DFT results

At the GGA-PBEsol level, Pb2CaMoO6 (Fm-3m) shows a lowest optical phonon at the zone centre (negative if imaginary) of -200.2 cm⁻¹, a mean electronic relative permittivity of 7.353, a long-wavelength refractive index (mean over directions) of 2.712 and a birefringence (extraordinary less ordinary index) of 0.000. At the GGA-PBEsol level, TiPdAgIn (F-43m) (4 GPa) shows a lowest optical phonon at the zone centre (negative if imaginary) of 114.7 cm⁻¹. According to SevenNet-l3i5 (machine-learned potential), In2AsSb (P-4m2) (at 4.5 GPa) has a lowest optical phonon at the zone centre (negative if imaginary) of 17.84 cm⁻¹. At the PET-OMAD-S (machine-learned potential) level, TaNbCN (Amm2) (Pm starting geometry) shows a lowest optical phonon at the zone centre (negative if imaginary) of -63.05 cm⁻¹. At the GGA-PBEsol level, Au3Bi2 (P-3m1) shows a lowest optical phonon at the zone centre (negative if imaginary) of 52.61 cm⁻¹. According to PET-OMAD-S (machine-learned potential), HfVSiGe (Pmm2) has a lowest optical phonon at the zone centre (negative if imaginary) of 48.43 cm⁻¹. At the GGA-PBE level, nickel diarsenide (Fm-3m) (+1.5% strain along [110], no Poisson relaxation) shows a lowest optical phonon at the zone centre (negative if imaginary) of 147.4 cm⁻¹. According to GGA-PBEsol, GaBP2 (P-4m2) (using the InBP2 cell parameters) has a lowest optical phonon at the zone centre (negative if imaginary) of 172.8 cm⁻¹. According to GGA-PBEsol, Mg3CdO4 (Pm-3m) (4.5 GPa) has a lowest optical phonon at the zone centre (negative if imaginary) of 137.9 cm⁻¹, a mean electronic relative permittivity of 3.894, a long-wavelength refractive index (mean over directions) of 1.973 and a birefringence (extraordinary less ordinary index) of 0.000. At the GGA-PBEsol level, titanium dioxide (P3221) shows a lowest optical phonon at the zone centre (negative if imaginary) of 16.33 cm⁻¹. According to GGA-PBE, CuPt-ordered In2PAs (R3m) (+0.5% uniaxial strain along [0001]) has a lowest optical phonon at the zone centre (negative if imaginary) of 48.07 cm⁻¹. At the MACE-MPA-0 (machine-learned potential) level, cadmium germanium phosphide (P-4m2) (2 GPa) shows a lowest optical phonon at the zone centre (negative if imaginary) of 56.72 cm⁻¹.